We ran r²SCAN on Ga<sub>2</sub>InAsSb<sub>2</sub> [Imm2] (uniaxial [001] strain of +4.5%, laterally clamped) and found that its energy relative to the unstrained cell is 14.70 meV/atom and its uniaxial stress, positive in tension is 3.586 GPa. When ScInAl<sub>2</sub>N<sub>4</sub> [P2/m] (+2% biaxial strain parallel to (001), zero out-of-plane strain) is calculated with GGA-PBEsol, the energy relative to the unstrained cell is 13.10 meV/atom and the mean in-plane stress, positive in tension is 10.32 GPa.